DFT results

compound & symmetry & functional & V/N [Å3/atom] \\
\hline
CuHgInTe$_{2}$S & P1 & r2SCAN & 29 \\